We ran PBEsol, with the gap widened to HSE06's on ilmenite-type calcium metastannate (carriers: electrons) and found that its electronic permittivity with the gap widened to HSE06's is 3.5 and its static permittivity with the gap widened to HSE06's is 10.9.
We ran PBEsol, with the gap widened to HSE06's on hexagonal beryllium telluride (P63mc, No. 186) and found that its electronic permittivity with the gap widened to HSE06's is 6.8 and its static permittivity with the gap widened to HSE06's is 8.0.
When 2H-plumbous iodide (P-3m1, No. 164) (carriers: electrons) is calculated with PBEsol, with the gap widened to HSE06's, the electronic permittivity with the gap widened to HSE06's is 5.6 and the static permittivity with the gap widened to HSE06's is 18.5.
We ran PBEsol, with the gap widened to HSE06's on cubic cadmium peroxide (Pa-3, No. 205) (carriers: electrons) and found that its electronic permittivity with the gap widened to HSE06's is 3.8 and its static permittivity with the gap widened to HSE06's is 9.4.
When orthorhombic NaLi2H3 (Immm, No. 71) (carriers: holes) is calculated with PBEsol, with the gap widened to HSE06's, the electronic permittivity with the gap widened to HSE06's is 3.3 and the static permittivity with the gap widened to HSE06's is 11.5.
We ran PBEsol, with the gap widened to HSE06's on monoclinic Li2Ga2TeSe3 (C2, No. 5) and found that its electronic permittivity with the gap widened to HSE06's is 5.6 and its static permittivity with the gap widened to HSE06's is 8.3.
We ran PBEsol, with the gap widened to HSE06's on CuAu-ordered copper thiogallate (P-4m2, No. 115) (carriers: electrons) and found that its electronic permittivity with the gap widened to HSE06's is 6.9 and its static permittivity with the gap widened to HSE06's is 9.5.
We ran PBEsol, with the gap widened to HSE06's on tetragonal K2HgO2 (I4/mmm, No. 139) (carriers: holes) and found that its electronic permittivity with the gap widened to HSE06's is 2.9 and its static permittivity with the gap widened to HSE06's is 6.2.
We ran PBEsol, with the gap widened to HSE06's on trigonal LiRhSeS (P3m1, No. 156) (carriers: holes) and found that its electronic permittivity with the gap widened to HSE06's is 11.7 and its static permittivity with the gap widened to HSE06's is 16.7.
When 3C-aluminium nitride (carriers: holes) is calculated with PBEsol, with the gap widened to HSE06's, the electronic permittivity with the gap widened to HSE06's is 4.1 and the static permittivity with the gap widened to HSE06's is 7.8.
We ran PBEsol, with the gap widened to HSE06's on 2H β-gallium monoselenide (carriers: electrons) and found that its electronic permittivity with the gap widened to HSE06's is 6.5 and its static permittivity with the gap widened to HSE06's is 8.6.
When dolomite-type CaSn(BO3)2 (carriers: electrons) is calculated with PBEsol, with the gap widened to HSE06's, the electronic permittivity with the gap widened to HSE06's is 3.0 and the static permittivity with the gap widened to HSE06's is 9.0.